First-principles data

compound	case	method	remark	result	experimental value
ScAs on 6H-SiC(0001)	-	r²SCAN with HSE06 band edges	this method failed its lab check	Schottky barrier Φn 1.01 eV; Schottky barrier Φp 1.90 eV	-
TiRu(100)/BaZrN2(001) Schottky contact	-	r²SCAN+rVV10 with HSE06 band edges	this method failed a lab check: a barrier's change between two metals on one substrate	Schottky barrier Φn -0.23 eV; Schottky barrier Φp 2.21 eV	-
TiSi(010)/Si(110) contact	-	HSE06	an idealized interface; the same calculation in r2SCAN failed its lab check	ΦBn 0.42 eV; hole barrier height 0.73 eV	-
Rh(111) on top of SnO2(110)	-	r²SCAN+rVV10 with HSE06 band edges	-	Schottky barrier Φn 0.15 eV	-
InAlAs2(110) contacted by AuGa	-	r²SCAN with HSE06 band edges	this method failed its lab check	Schottky barrier Φn 0.71 eV; Schottky barrier Φp 0.65 eV	-
AuIn2 on Si(111)	-	r²SCAN with HSE06 band edges	this method failed its lab check	Schottky barrier Φn 0.68 eV; Schottky barrier Φp 0.44 eV	-
Si(100) contacted by MoSi2, with As segregation	-	r²SCAN with HSE06 band edges	this method failed its lab check	Schottky barrier Φn 0.47 eV; Schottky barrier Φp 0.65 eV	-
Ti(0001) on top of anatase-structured TiO2(001)	-	r²SCAN+rVV10 with HSE06 band edges	-	Schottky barrier Φn 0.05 eV	Ti on TiO2: Schottky barrier for electrons 0.18 eV (oxide or sulphide film on metal contact, Schottky emission I-V-T)
Ru_Ni at the NiSi(010)/Si(001) interface	at a coverage of 1.69 × 10¹⁴ atoms cm⁻²	HSE06	an idealized interface; the same calculation in r2SCAN failed its lab check	ΦBn 0.81 eV; hole barrier height 0.34 eV	-
InAlAs2(110) contacted by Ni3Si	-	r²SCAN with HSE06 band edges	this method failed its lab check	Schottky barrier Φn 0.48 eV; Schottky barrier Φp 0.88 eV	-
TiC(100)/SiC2N4(100) Schottky contact	-	r²SCAN+rVV10 with HSE06 band edges	this method failed a lab check: a barrier's change between two metals on one substrate	Schottky barrier Φn 3.62 eV; Schottky barrier Φp 1.95 eV	-
N_Ge at the NiGe(101)/Ge(111) interface	at a coverage of 1.79 × 10¹⁴ atoms cm⁻²	r2SCAN	another sort of site lies lower; the Fermi level reaches a band edge; an idealized interface; this method failed its lab check	ΦBn 0.34 eV; hole barrier height 0.02 eV	-
AlN(000-1) contacted by Au3Zn	-	r²SCAN with HSE06 band edges	this method failed its lab check	Schottky barrier Φn 3.31 eV; Schottky barrier Φp 2.30 eV	-
InAlAs2(001) contacted by Sb	-	r²SCAN with HSE06 band edges	this method failed a lab check: a barrier's change between two contacts on one III–V crystal; this method failed a lab check: a barrier's change between two nitrides or other such compounds on Si or Ge	Schottky barrier Φn 0.38 eV; Schottky barrier Φp 0.98 eV	-
P63/mmc Mo2GaC(10-10) on F-43m InP(110)	-	r²SCAN+rVV10 with HSE06 band edges	this method failed a lab check: a barrier's change between two metals on one substrate	Schottky barrier Φn 0.18 eV; Schottky barrier Φp 1.21 eV	-
Ir(001) on top of Cu2O(111)	-	r²SCAN+rVV10 with HSE06 band edges	-	Schottky barrier Φn 1.19 eV	-